formula	case	functional	remark	result
2H-phase WSe₂ (P63/mmc) with 4.17% Os-for-W substitution (dopant concentration 6.7×10²⁰ cm⁻³)	bulk layered crystal, periodic neutral dopants, undoped r2SCAN+rVV10 lattice, site symmetry mm2, no SOC	HSE06 on r²SCAN+rVV10 geometries	not checked against measurements	calculated host Eg without dopants 1.497 eV
amorphous oxide with a metal composition of In:Ga:Zn = 1:2:1	O atom (bonded to 1 In, 1 Ga and 1 Zn; to 2 In, 1 Ga and 1 Zn without the defect; 3.68 Å from the defect) at interstitial H (charge -1; as a hydroxyl; nearest metals Zn at 2.5 Å, Ga at 2.5 Å, Ga at 2.6 Å, Zn at 2.9 Å and Ga at 3.1 Å)	HSE06 on r²SCAN geometries	such values missed their lab check; a learned potential made the glass; it may ionize in a larger cell; metals trap two of the electrons, and in HSE06 such forms are almost never as stable as charge +1; includes a lasting rearrangement of the glass	¹⁷O quadrupolar coupling constant C_Q 6.17 MHz
amorphous In₂O₃	In atom (bonded to 6 O; 3.56 Å from the defect) at an O vacancy (charge +2; the missing O was bonded to 3 In; nearest metals In at 2.0 Å, In at 2.1 Å, In at 2.2 Å, In at 3.4 Å and In at 3.6 Å)	r2SCAN	not checked against measurements; a learned potential made the glass; without the cell's charged background, about 0.2 eV higher per unit of positive charge; with the core hole its sign may differ	In 1s BE shift (initial state only) vs. mean In BE of the defect-free film -0.31 eV; defect-induced initial-state shift in the In 1s binding energy of the same atom -0.12 eV
Br-modified Ge(100) (12.5 Br atoms/nm² added to the clean p(2×2) buckled-dimer surface)	recoil ejection of GeBr2 from the surface, COM kick to GeBr₂ along the outward normal, E_recoil = 3.29 eV, 2 Ge-Ge bonds to slab, group's Ge at depth 1.57 Å from topmost atom, A_cell = 1.28 nm², T = 0 K, one run	r²SCAN molecular dynamics	-	peak force opposing GeBr₂ ejection 1.88 eV/Å; vertical displacement of GeBr₂ at maximum force 0.780 Å; emission angle θ with respect to the surface normal as the GeBr₂ comes clear 32 deg; parallel kinetic energy E∥ of GeBr₂ on clearing the surface 0.11 eV; kinetic energy of GeBr₂ in its center-of-mass frame as it clears the surface 0.07 eV; slab kinetic energy as GeBr₂ clears the surface 0.48 eV